Relaxed structures from a DFT study of a 6-layer stack of BN in Ab Bc Ca Ab Bc Ab stacking; sites lettered from the bottom, anions in capitals

They can include metastable forms, forms that only their symmetry keeps from distorting, and reference structures, such as a clean host or a free molecule. Many lattices were held, and may come from another functional.

A free-standing sheet (6 B and 6 N atoms), relaxed in r2SCAN+rVV10:
12
Lattice="2.1632 -1.2489 0 2.1632 1.2489 0 0 0 30" pbc="T T F"
N 0 0 6.828
B 1.442 0 6.83
N 1.442 0 10.106
B 2.884 0 10.107
B 0 0 13.37
N 2.884 0 13.369
N 0 0 16.63
B 1.442 0 16.631
N 1.442 0 19.894
B 2.884 0 19.893
N 0 0 23.171
B 1.442 0 23.169

A free-standing sheet (6 B and 6 N atoms), relaxed in rev-vdW-DF2:
12
Lattice="2.1726 -1.2544 0 2.1726 1.2544 0 0 0 30" pbc="T T F"
N 0 0 6.836
B 1.448 0 6.837
N 1.448 0 10.108
B 2.897 0 10.109
B 0 0 13.371
N 2.897 0 13.37
N 0 0 16.63
B 1.448 0 16.631
N 1.448 0 19.891
B 2.897 0 19.891
N 0 0 23.164
B 1.448 0 23.162

A free-standing sheet (6 B and 6 N atoms), relaxed in optB86b-vdW:
12
Lattice="2.1739 -1.2551 0 2.1739 1.2551 0 0 0 30" pbc="T T F"
N 0 0 6.867
B 1.449 0 6.868
N 1.449 0 10.125
B 2.899 0 10.126
B 0 0 13.376
N 2.899 0 13.375
N 0 0 16.624
B 1.449 0 16.625
N 1.449 0 19.874
B 2.899 0 19.874
N 0 0 23.133
B 1.449 0 23.131

A free-standing sheet (6 B and 6 N atoms), relaxed in LDA:
12
Lattice="2.156 -1.2447 0 2.156 1.2447 0 0 0 30" pbc="T T F"
N 0 0 6.922
B 1.437 0 6.924
N 1.437 0 10.15
B 2.875 0 10.151
B 0 0 13.384
N 2.875 0 13.383
N 0 0 16.617
B 1.437 0 16.618
N 1.437 0 19.849
B 2.875 0 19.849
N 0 0 23.077
B 1.437 0 23.075
